First-principles data

crystal; symmetry; system; method; remark; result
La2IrAu3Ga4; No. 115; neutral point defect Vac_{Au} (5-fold site), 30-atom cell; DFT-PBEsol; -; DOS near EF (about ±0.4 eV) 0.615 states/eV per atom
Y2CuGa; No. 225; -; SevenNet-0 (machine-learned potential); -; "Hill shear modulus 20.47 GPa; polycrystalline Young's modulus (Hill) 55.54 GPa; single-crystal elastic constant C11 90.04 GPa; single-crystal elastic constant C12 52.08 GPa; single-crystal elastic constant C44 21.52 GPa; Hill-averaged Poisson ratio 0.357"
Sc2InGa2N5; No. 12; -; DFT-PBEsol; -; calculated VBM–CBM gap 2.08 eV
Ni3Ag3Sn2(11-20) surface; No. 166; 8.7 Å film; MACE-MPA-0 (machine-learned potential); -; specific surface energy 0.86 J m⁻²
WSnS2Se2; No. 8; 2D sheet, 2 layers; rVV10; -; calculated VBM–CBM gap 0.00 eV
YbGa2Al2(100) surface; No. 139; 6.2 Å film; TM; doubtful: the cell isn't fully relaxed; DOS near EF (about ±0.2 eV) 0.459 states/eV per atom
Ti2NAs; R3m; (11-20) surface, 6.3 Å film; DFT (LDA); doubtful: it includes the strain energy of another functional's geometry; specific surface energy 2.29 J m⁻²
InGaAl4P6; No. 156; neutral point defect Vac_{Al} (site 2 of 4), 36-atom cell, from the pure elements; DFT-HSE06; doubtful: it includes the strain energy of another functional's geometry; E_f 5.70 eV